[DFT-r2SCAN] HfTi2O3N2 [Cmcm, no. 63]: formation enthalpy = -2.72 eV atom⁻¹
[DFT-r2SCAN] ScTi2O4 [I4/mmm]: formation enthalpy = -3.14 eV atom⁻¹
[DFT-r2SCAN] KReO3 [Pm-3m]: formation enthalpy = -1.89 eV atom⁻¹
[DFT-r2SCAN] gallium(III) telluride [Cc, no. 9]: formation enthalpy = -0.40 eV atom⁻¹ [experimental value: Ga2Te3 (α, F-43m): formation enthalpy -239 kJ/mol]
[r2SCAN+rVV10] BaAu2Po2 [Imm2, no. 44]: formation enthalpy = -0.55 eV atom⁻¹
[DFT-HSE06] lead tungstate [Cc, no. 9]: formation enthalpy = -1.84 eV atom⁻¹ [experimental value: PbWO4 (stolzite, I41/a): formation enthalpy -268.1 kcal/mol, or -1.938 eV/atom]
[DFT-r2SCAN] SrBi [P6_3/mmc, no. 194]: formation enthalpy = -1.02 eV atom⁻¹
[r2SCAN+rVV10] ThAlH [Cmcm, no. 63]: formation enthalpy = -0.54 eV atom⁻¹
[DFT-r2SCAN] Na2ZnNiO4 [P2/c, no. 13]: formation enthalpy = -1.46 eV atom⁻¹
[DFT-HSE06] AgBiP2Se6 [P312, no. 149]: formation enthalpy = -0.25 eV atom⁻¹
[r2SCAN+rVV10] CaYC [R3m]: formation enthalpy = -0.16 eV atom⁻¹
[DFT-r2SCAN] AgCu2PSe4 [Pmn2_1, no. 31]: formation enthalpy = -0.19 eV atom⁻¹
[r2SCAN+rVV10] CaPdTe [F-43m]: formation enthalpy = -1.19 eV atom⁻¹
[DFT-PBE] LiSrBiTe [I4/mmm, no. 139]: formation enthalpy = -1.03 eV atom⁻¹
[r2SCAN+rVV10] BaPb2Bi2 [R-3m, no. 166]: formation enthalpy = -0.49 eV atom⁻¹
[r2SCAN+rVV10] LiCrSe2 [I4_1/amd, no. 141]: formation enthalpy = -0.98 eV atom⁻¹
[DFT-r2SCAN] KZnAs [P6_3/mmc, no. 194]: formation enthalpy = -0.61 eV atom⁻¹
[DFT-r2SCAN] ZrTiN [Pmn21]: formation enthalpy = -1.36 eV atom⁻¹
[r2SCAN+rVV10] GeCl2 [Pnma]: formation enthalpy = -0.93 eV atom⁻¹
[DFT-r2SCAN] Ba3Sr2CaO6 [Pmm2, no. 25]: formation enthalpy = -2.85 eV atom⁻¹
[DFT-r2SCAN] LiSrWN3 [Cc, no. 9]: formation enthalpy = -0.96 eV atom⁻¹
[r2SCAN+rVV10] BiSe2 [C2/m]: formation enthalpy = -0.33 eV atom⁻¹
[DFT-r2SCAN] V6ON [R-3, no. 148], no spin: formation enthalpy = -0.90 eV atom⁻¹
[r2SCAN+rVV10] HgSeO2F [P2_1/c, no. 14]: formation enthalpy = -0.94 eV atom⁻¹
[DFT-r2SCAN] Li2YIO6 [R-3, no. 148]: formation enthalpy = -1.91 eV atom⁻¹
[DFT-r2SCAN] RbPb(CO3)Cl [P-6m2, no. 187]: formation enthalpy = -1.67 eV atom⁻¹
[DFT-PBEsol] Pd10Pt12Cu5 [F-43m, no. 216]: formation enthalpy = -0.05 eV atom⁻¹
[r2SCAN+rVV10] Hf3InH2 [Ama2, no. 40]: formation enthalpy = -0.35 eV atom⁻¹
[DFT-PBEsol] Ra3Mg2Hg [P-3m1, no. 164]: formation enthalpy = -0.14 eV atom⁻¹
[r2SCAN+rVV10] B-Ta2O5 [C2/c]: formation enthalpy = -3.13 eV atom⁻¹ [experimental value: Ta2O5 (phase not stated): formation enthalpy -2050 kJ/mol (293 K)]
[r2SCAN+rVV10] SnP2S6 [R3, no. 146]: formation enthalpy = -0.37 eV atom⁻¹
[DFT-r2SCAN] NaAl2Ge [I4/mmm]: formation enthalpy = -0.15 eV atom⁻¹